| Formula | Space group | System | Functional | Remark | Result |
|---|---|---|---|---|---|
| monoclinic GaBAl<sub>2</sub>As<sub>2</sub>Sb<sub>2</sub> | Cm | - | GGA-PBEsol | - | separation of the closest pair of atoms 2.090 Å |
| CoAl | C2/m | - | LDA | - | density of states within about 0.2 eV of the Fermi energy 0.880 states/eV per atom; mean carrier speed at the Fermi energy 2.310 10⁵ m/s; spin polarization ratio near the Fermi energy -23.71 %; largest single-site spin moment (m<sub>max</sub>) 0.340 μB |
| orthorhombic MoCo<sub>2</sub>B<sub>4</sub> (molybdenum cobalt boride) | Immm | - | PW91 | - | calculated VBM–CBM gap 0.00 eV |
| monoclinic SnPtSe<sub>4</sub> (tin platinum selenide) | C2/m | - | PBE+D3(BJ) | - | mean atomic volume 22.9 Å³ per atom |
| NaLiTaNbO6 | R3 | - | LDA | - | hole effective mass m<sub>h</sub>* harmonically averaged over directions 2.268 m_0 |
| orthorhombic intermetallic Mo<sub>4</sub>Ag(010) surface | Fmmm | 4.4 Å film | EAM (force field) | - | surface energy 1.81 J/m² |
| orthorhombic intermetallic AuCu<sub>2</sub>Sn(001) surface | Cmcm | 8.8 Å film | PBE+D3(BJ) | - | WF 4.38 eV |
| trigonal MgZn<sub>2</sub>O<sub>3</sub> (magnesium zinc oxide) | P3m1 | - | r²SCAN | - | lattice constant a 3.228 Å; c 7.876 Å |
| cubic Sb<sub>2</sub>Sn<sub>2</sub>O<sub>7</sub> | Fd-3m | - | GGA-PBE | - | formation enthalpy -1.29 eV/atom |
| trigonal SnSi<sub>2</sub>Ge<sub>3</sub> | P3m1 | neutral O interstitial, 24-atom cell | r²SCAN | - | density of states within about 0.4 eV of the Fermi energy 0.045 states/eV per atom |
| rhombohedral ordered ZrCoP<sub>0.5</sub>Sb<sub>0.5</sub> | R3m | - | SevenNet-l3i5 (machine-learned potential) | - | formation enthalpy -0.77 eV/atom |
| Zn2HfO4 | Fd-3m | Y substituting for Hf, 1 in 4 | PW91 | doubtful: the moment doesn't fit the electron count, so bands are partly filled on this k-mesh | total magnetic moment per cell 0.776 μB; largest single-site spin moment (m<sub>max</sub>) 0.055 μB |